DFT results

| compound | case | method | remark | result |
|---|---|---|---|---|
| amorphous Al2O3 surface bearing 7.2 OH groups per nm² | reaction BuCCH → C6H9* + H* (by C-H scission; BuCCH = 1-hexyne), 1.11 nm² cell, gas at 10 Pa | transition-state theory on r2SCAN+rVV10 | this method missed its lab check on sticking probabilities; a lower path may exist; includes a surface proton's move; one patch of a glass that a learned potential made; the product can fall back, so it assumes a further step that takes 1 s; the slab has a lower form; with estimated vibrations | log₁₀ of the net reaction rate per surface site (s⁻¹) at 150 °C, side reactions ignored -14.1; log₁₀ of the net reaction rate per surface site (s⁻¹) at 250 °C, side reactions ignored -14.3; log₁₀ of the net reaction rate per surface site (s⁻¹) at 350 °C, side reactions ignored -14.5; log₁₀ of the net reaction rate per surface site (s⁻¹) at 450 °C, side reactions ignored -14.6 |
| amorphous HfO2 surface bearing 6.7 OH groups per nm² | reaction APTES → Si(OEt)2(C3H8N)* + OEt* (with further changes of bonds; APTES = (3-aminopropyl)triethoxysilane), 1.19 nm² cell, gas at 10 Pa | transition-state theory on r2SCAN+rVV10 | this method missed its lab check on sticking probabilities; a lower path may exist; one patch of a glass that a learned potential made; other bonds change too; the product can fall back, so it assumes a further step that takes 1 s | log₁₀ of the net reaction rate per surface site (s⁻¹) at 150 °C, side reactions ignored 1.1; log₁₀ of the net reaction rate per surface site (s⁻¹) at 250 °C, side reactions ignored 2.9; log₁₀ of the net reaction rate per surface site (s⁻¹) at 350 °C, side reactions ignored 2.3; log₁₀ of the net reaction rate per surface site (s⁻¹) at 450 °C, side reactions ignored -0.3 |
| amorphous Si3N4 with 4.3 NH2 and 4.3 NH per nm² | reaction Mo(CO)6 → Mo(CO)5* + CO at a full inhibitor layer of benzotriazole (bound by benzotriazole + NH2* → C6H4N3* + NH3; 3.4 per nm²), less one molecule per cell,, 1.16 nm² cell, gas at 10 Pa | transition-state theory on HSE06-D3(BJ)//r2SCAN+rVV10 | not checked against measurements; its edge-sharing tetrahedra may be unusually reactive; one patch of a glass that a learned potential made; the slab has a lower form; with estimated vibrations | log₁₀ of the net reaction rate per surface site (s⁻¹) at 150 °C, side reactions ignored -12.5; log₁₀ of the net reaction rate per surface site (s⁻¹) at 250 °C, side reactions ignored -10.3; log₁₀ of the net reaction rate per surface site (s⁻¹) at 350 °C, side reactions ignored -8.8 |
| bare Ru(0001) | reaction [C4H7O2]* + Hf(NMe2)4 → NMe2* + [C4H7O2]Hf(NMe2)3* (Hf(NMe2)4 = tetrakis(dimethylamido)hafnium) at a full inhibitor layer of butanoic acid (bound by nPrCOOH → C4H7O2* + ½ H2; 6.3 per nm²), less one molecule per cell,, 1.57 nm² cell, gas at 10 Pa | transition-state theory on r2SCAN+rVV10 | not checked against measurements; from a constrained structure, not a true saddle; the final products' energy is unknown; with estimated vibrations | log₁₀ of the net reaction rate per surface site (s⁻¹) at 150 °C, side reactions ignored -66.9; log₁₀ of the net reaction rate per surface site (s⁻¹) at 250 °C, side reactions ignored -55.4; log₁₀ of the net reaction rate per surface site (s⁻¹) at 350 °C, side reactions ignored -47.5 |